{"formula": "tetragonal Ta2CrRu", "sg": "P4/mmm", "xc": "PET-OMat-S (machine-learned potential)", "lowest q = 0 optical phonon frequency ν_opt (minus sign if imaginary) [cm⁻¹]": 98.54}
{"formula": "Mn4Bi3", "sg": "C2/m", "xc": "DFT (PBEsol)", "lowest q = 0 optical phonon frequency ν_opt (minus sign if imaginary) [cm⁻¹]": 47.59}
{"formula": "trigonal LaLuO3 (lanthanum lutetium oxide)", "sg": "P3m1", "xc": "r2SCAN meta-GGA", "lowest q = 0 optical phonon frequency ν_opt (minus sign if imaginary) [cm⁻¹]": 103.9}
{"formula": "cubic NbCo4Pt", "sg": "F-43m", "xc": "r2SCAN meta-GGA", "remark": "doubtful", "lowest q = 0 optical phonon frequency ν_opt (minus sign if imaginary) [cm⁻¹]": 87.40}
{"formula": "α-niobium dioxide", "case": "P = 6 GPa", "xc": "PET-MAD-S 1.6 (machine-learned potential)", "lowest q = 0 optical phonon frequency ν_opt (minus sign if imaginary) [cm⁻¹]": 51.76}
{"formula": "tetragonal Hg2PoTe", "sg": "P4/mmm", "case": "[110] axis strained uniaxially by +2%", "xc": "HSE06 hybrid DFT", "lowest q = 0 optical phonon frequency ν_opt (minus sign if imaginary) [cm⁻¹]": 14.77}
{"formula": "rhombohedral Rb4HgP2", "sg": "R-3m", "xc": "vdW-DF-cx", "lowest q = 0 optical phonon frequency ν_opt (minus sign if imaginary) [cm⁻¹]": 37.75}
{"formula": "rhombohedral PtPdGe2Si2", "sg": "R-3m", "xc": "MACE-MPA-0 (machine-learned potential)", "lowest q = 0 optical phonon frequency ν_opt (minus sign if imaginary) [cm⁻¹]": 35.09}
{"formula": "rhombohedral ScAuTe2", "sg": "R-3m", "xc": "DFT (PBEsol)", "lowest q = 0 optical phonon frequency ν_opt (minus sign if imaginary) [cm⁻¹]": 47.00}
{"formula": "orthorhombic AgZn5", "sg": "Cmmm", "xc": "DFT-LDA", "lowest q = 0 optical phonon frequency ν_opt (minus sign if imaginary) [cm⁻¹]": 100.8}
{"formula": "orthorhombic YNiMn", "sg": "Pmma", "xc": "MACE-MPA-0 (machine-learned potential)", "remark": "doubtful: it relaxed to a cell whose proportions differ from the given one's by over 8%", "lowest q = 0 optical phonon frequency ν_opt (minus sign if imaginary) [cm⁻¹]": 86.89}
{"formula": "Pb2BeSSe2", "sg": "I4mm", "xc": "PET-OMAD-S (machine-learned potential)", "lowest q = 0 optical phonon frequency ν_opt (minus sign if imaginary) [cm⁻¹]": -312.5}
{"formula": "rhombohedral Y5Zr3N8", "sg": "R-3m", "xc": "DFT (PBEsol)", "lowest q = 0 optical phonon frequency ν_opt (minus sign if imaginary) [cm⁻¹]": 149.6}
{"formula": "TaTi5Pt2", "sg": "P-4m2", "xc": "PET-OMat-S (machine-learned potential)", "lowest q = 0 optical phonon frequency ν_opt (minus sign if imaginary) [cm⁻¹]": 104.9}
{"formula": "orthorhombic ordered RbTa0.5Nb0.5O3", "sg": "Imm2", "xc": "MACE-MPA-0 (machine-learned potential)", "lowest q = 0 optical phonon frequency ν_opt (minus sign if imaginary) [cm⁻¹]": 68.44}
{"formula": "orthorhombic ScTiNi", "sg": "Pnma", "xc": "HSE06 hybrid DFT", "lowest q = 0 optical phonon frequency ν_opt (minus sign if imaginary) [cm⁻¹]": 110.1}
{"formula": "tetragonal Ta4Pd", "sg": "I4/m", "xc": "HSE06 hybrid DFT", "lowest q = 0 optical phonon frequency ν_opt (minus sign if imaginary) [cm⁻¹]": 119.8}
{"formula": "C3H6N2S", "sg": "P21/c", "case": "at 0.5 GPa", "xc": "HSE06+D3(BJ)", "lowest q = 0 optical phonon frequency ν_opt (minus sign if imaginary) [cm⁻¹]": 18.27}
{"formula": "tetragonal Cu5WSi4", "sg": "P4/mmm", "xc": "PET-OMat-S (machine-learned potential)", "lowest q = 0 optical phonon frequency ν_opt (minus sign if imaginary) [cm⁻¹]": 43.68}
{"formula": "cubic TiFe4In", "sg": "F-43m", "xc": "DFT-LDA", "remark": "doubtful", "lowest q = 0 optical phonon frequency ν_opt (minus sign if imaginary) [cm⁻¹]": 166.7}
{"formula": "TaAgGa2", "sg": "P4/mmm", "xc": "PET-OMat-S (machine-learned potential)", "lowest q = 0 optical phonon frequency ν_opt (minus sign if imaginary) [cm⁻¹]": 90.29}
{"formula": "orthorhombic ordered Mg0.75Hg0.25S", "sg": "Pmm2", "xc": "PET-OMat-S (machine-learned potential)", "lowest q = 0 optical phonon frequency ν_opt (minus sign if imaginary) [cm⁻¹]": 40.39}
{"formula": "tetragonal CoPt3", "sg": "P4/mmm", "xc": "DFT (PBEsol)", "lowest q = 0 optical phonon frequency ν_opt (minus sign if imaginary) [cm⁻¹]": 85.53}
{"formula": "tetragonal Zr2TiGa3", "sg": "P4/mmm", "xc": "DFT (PBEsol)", "lowest q = 0 optical phonon frequency ν_opt (minus sign if imaginary) [cm⁻¹]": 82.49}